compound  space group  case  observed  theory  remark  result
La9In3C2  P-3m1  neutral La vacancy (14-fold site), 28-atom cell  -  r2SCAN+SOC  -  density of states within about 0.4 eV of the Fermi level 0.761 states/eV per atom
YK2SbSe4  P2/m  substitutional P impurity at the Se site (next to 1 Sb and 2 Y), 1 of 16 replaced  -  HSE06 hybrid DFT  doubtful: the cells may differ in a second way, such as a distortion that only some of them made, so their differences needn't come from the stated change  theoretical widest gap near the Fermi level 1.974 eV
PdTl2Br2Cl4  I4/mmm  (100) surface, 10.4 Å film  -  DFT-LDA  doubtful: it includes the strain energy of another functional's geometry  surface energy 0.19 J/m2
Cu2PtY3CdMg2  Amm2  -  -  PET-OMat-S (machine-learned potential)  -  transverse speed of sound in a polycrystal 1.944 km/s; elastic Debye temperature 233.4 K
AlScY6N8  R-3m  neutral Y vacancy defect (site 3 of 3), relative to the pure elements, supercell of 48 atoms  -  MACE-MPA-0 (machine-learned potential)  -  formation energy 6.33 eV
GaInCdSe2Te2  C2  -  -  r2SCAN meta-GGA  -  lattice constant a 8.574 Å; lattice constant b 11.46 Å; lattice constant c 6.158 Å
Mn4CoAl5  P4/mmm  (110) surface, 7.8 Å film  -  r2SCAN+rVV10  -  magnetic moment 1.37 μB/atom
GaInPSb  Pmm2  neutral Ga vacancy defect (next to 2 P and 2 Sb), periodic cell with 32 atoms  -  r2SCAN meta-GGA  -  mean outward shift of the defect site's first shell of neighbours -0.224 Å; largest shift of a host atom 0.472 Å
BeBaPH  P3m1  (11-20) surface plane, 9.9-Å-thick slab  -  r2SCAN+D4  -  surface energy 0.66 J/m2
Sc4ZnS2  Cmcm  neutral Sc vacancy (next to 2 S and 2 Zn), 28-atom cell  -  r2SCAN meta-GGA  -  density of states within about 0.4 eV of the Fermi level 0.637 states/eV per atom
Al3CuNi2  P4/mmm  -  -  r2SCAN meta-GGA  -  density of states within about 0.2 eV of the Fermi level 0.310 states/eV per atom
AlCoLa2O6  R-3  (11-20) surface plane, 5.4-Å-thick slab  -  DFT (PBEsol)  doubtful  electron affinity 4.71 eV
ordered Zr0.5Ti0.5O2  C2/m  -  Zr0.5Ti0.5O2 (orthorhombic, Pbcn): density = 5.06 g/cm³  r2SCAN meta-GGA  -  lattice constant a 10.93 Å; lattice constant b 3.938 Å; lattice constant c 7.739 Å; density 4.324 g/cm³; mean distance to the nearest neighbour 1.954 Å; β of the conventional cell 110.4 °
PtCu3  I4/mmm  (100) surface, 5.6 Å film  -  HSE06 hybrid DFT  -  density of states within about 0.2 eV of the Fermi level 0.249 states/eV per atom
Au5Cu4  I4/mmm  (001) surface, 7.3 Å film  -  HSE06 hybrid DFT  doubtful  density of states within about 0.2 eV of the Fermi level 0.202 states/eV per atom
BaI4  P-1  (100) surface plane, 17.2-Å-thick slab  -  MS1  doubtful: it includes the strain energy of another functional's geometry  surface energy 0.12 J/m2
Pt2Co7Fe5  C2/m  neutral Pt-on-Fe antisite (next to 8 Co), periodic cell with 28 atoms  -  DFT (PBEsol)  doubtful: it relaxed to a cell whose proportions differ from the given one's by over 8%  density of states within about 0.4 eV of the Fermi level 0.974 states/eV per atom; spin polarisation near the Fermi level -53.55 %; net spin moment of the cell 49.56 μB; largest spin moment on one atom 2.773 μB
Ga3Mn  P42/mnm  -  -  r2SCAN meta-GGA  doubtful: it includes the strain energy of another functional's geometry  formation energy -0.11 eV/atom
Cu4AgGd  F-43m  substitutional Au impurity at the Cu site, 1 of 16 replaced  -  DFT (PBEsol)  -  density of states within about 0.4 eV of the Fermi level 0.499 states/eV per atom; spin polarisation near the Fermi level -11.10 %; net spin moment of the cell 28.79 μB; largest spin moment on one atom 7.010 μB
Ti8AlSb2  C2/m  (001) surface, 12.7 Å film  -  r2SCAN meta-GGA  -  work function 3.73 eV
Sn2WMoS8  P-6m2  Cl substituting for S (site 2 of 4), 12.5% Cl  -  M08-HX  doubtful: a hybrid seldom loses a moment, so this one has probably kept a false state from its start  theoretical widest gap near the Fermi level 0.261 eV; theoretical gap between filled and empty levels 0.000 eV; net spin moment of the cell 0.120 μB; largest spin moment on one atom 0.124 μB
NiBa2P  R3m  (11-20) surface plane, 4.1-Å-thick slab  -  DFT (PBEsol)  -  density of states within about 0.2 eV of the Fermi level 0.718 states/eV per atom
Co3MoSi5  I-4m2  -  -  DFT (PBEsol)  -  density of states within about 0.4 eV of the Fermi level 0.301 states/eV per atom
SnAgYTe3  P21/m  neutral Te vacancy defect (next to 2 Sn and 3 Y), relative to the pure elements, supercell of 24 atoms  -  DFT (PBEsol)  -  formation energy 2.84 eV
CrSiTe3 (chromium silicon telluride)  R-3  2D sheet, 1-layer-thick film  -  rev-vdW-DF2  -  magnetic moment 0.60 μB/atom
CrLaS3  Pnma  (001) surface plane, 6.5-Å-thick slab  -  HSE06 hybrid DFT  -  electron affinity 3.40 eV
ordered In0.5Al0.5S  Ima2  (010) surface plane, 13.5-Å-thick slab  -  HSE06 hybrid DFT  -  surface energy 0.38 J/m2
La2IrPt3Ga4  C222  In substituting for Ga (site 3 of 3), 1 in 12  -  r2SCAN meta-GGA  -  density of states within about 0.4 eV of the Fermi level 0.542 states/eV per atom
Cu2GeSe3 (copper germanium selenide)  Cmc21  -  Cu2GeSe3 (Imm2): band gap = 0.8 eV  r2SCAN+D3(BJ)-ATM  -  theoretical band gap 0.18 eV
Hf4C3N  P4/mmm  -  -  r2SCAN+SOC  -  density of states within about 0.2 eV of the Fermi level 0.165 states/eV per atom
AuZn2Ga  P4/mmm  (110) surface, 7.4 Å film  -  DFT-LDA  doubtful  work function 4.71 eV
Ni2V3  I4/mmm  (110) surface plane, 5.3-Å-thick slab  -  r2SCAN meta-GGA  -  density of states within about 0.2 eV of the Fermi level 1.213 states/eV per atom